{"compound": "K₂NH₂", "space_group": "C2", "method": "r2SCAN+rVV10", "G-modulus [GPa]": 2, "elastic modulus (E) [GPa]": 5}
{"compound": "Ti2Au3C", "space_group": "P-3m1", "method": "DFT-r2SCAN", "total magnetic moment per atom [μ_B/atom]": 0.00}
{"compound": "AlRh₄ScLa₂", "space_group": "I4/mmm", "method": "DFT-r2SCAN", "total magnetic moment per atom [μ_B/atom]": 0.00}
{"compound": "Ti₉GeS₁₆", "space_group": "P-3m1", "method": "DFT-r2SCAN", "bulk modulus B [GPa]": 66}
{"compound": "(10-12) Sc₂ON surface", "space_group": "P6₃/mmc", "method": "DFT-r2SCAN", "E_surf [J/m²]": 1.61}
{"compound": "(0001) Ga₂Ti₂N surface", "space_group": "P-3m1", "method": "r2SCAN+rVV10", "vacuum work function [eV]": 4.34}
{"compound": "HfN", "space_group": "P63/mmc", "method": "r2SCAN+rVV10", "formation enthalpy [eV atom⁻¹]": -2.01, "experiment": "HfN (cubic, Fm-3m): formation enthalpy -369 kJ/mol (298 K)"}
{"compound": "LaCrO3", "space_group": "Pnma", "system": "ion: O, by: vacancy, directions: 1", "method": "a search for hops corrected in HSE06 (with a learned potential, which alone relaxed some or all structures)", "remark": "here with no correction for the supercell's size", "HSE06 migration energy for vacancy-mediated O diffusion along the most favorable pathway [eV]": 0.84}
{"compound": "(0 1 0) Mg₁₀P₄N₁₃F surface", "space_group": "Cm", "method": "r2SCAN+rVV10", "remark": "from the mean of two faces 1.4 eV apart", "semilocal ionisation potential IP = E_vac − EV [eV]": 4.33, "CBM depth below vacuum (semi-local functional) [eV]": 1.16}
{"compound": "Ga2AlN3", "space_group": "Imm2", "system": "(010) surface", "method": "band alignment in G0W0 (on r2SCAN's bands)", "ionization energy (G0W0) [eV]": 7.34, "depth of the G0W0 conduction band minimum below the vacuum level at the most stable surface [eV]": 3.11}
{"compound": "Gd₄Si₃O₁₂", "space_group": "R3", "method": "DFT-HSE06", "remark": "the magnetic order is undecided", "maximum local magnetic moment [μB]": 6.89, "μ_0M_s [T]": 0.33, "E(lowest non-FM order) − E(FM) [meV per magnetic atom]": 0.0}
{"compound": "LiMgCd4Zn5InS12", "space_group": "P2/m", "method": "r2SCAN+rVV10", "total magnetic moment per atom [μ_B/atom]": 0.00}